Calculations on perovskite BaTiO3 with 1 Nb for Ti and 1 N for O in 8 formula units (lowest arrangement found, stress-free, space group Cm, pseudocubic axes a ≤ b ≤ c) with PBEsol on r²SCAN+rVV10 geometries (remark: not checked against measurements) yield an avg. Ba Born effective charge (BEC, aa component) of 2.79 e, a ⟨Z*$_{bb}$⟩ of Ba of 2.79 e, a mean barium Born dynamical charge along c of 2.81 e, an avg. Ti Born effective charge (BEC, aa component) of 6.32 e, a ⟨Z*$_{bb}$⟩ of Ti of 6.32 e and a mean titanium Born dynamical charge along c of 5.75 e. With PBEsol on r²SCAN+rVV10 geometries, we obtain for Ruddlesden-Popper-type Ba$_{5}$Hf$_{4}$O$_{13}$ (stress-free I4/mmm crystal, undistorted RP cell directions, a no longer than b) (remark: not checked against measurements) an avg. Ba Born effective charge (BEC, aa component) of 2.69 e, a ⟨Z*$_{bb}$⟩ of Ba of 2.69 e, a mean barium Born dynamical charge along c of 2.85 e, an avg. Hf Born effective charge (BEC, aa component) of 5.81 e, a ⟨Z*$_{bb}$⟩ of Hf of 5.81 e and a mean hafnium Born dynamical charge along c of 5.60 e.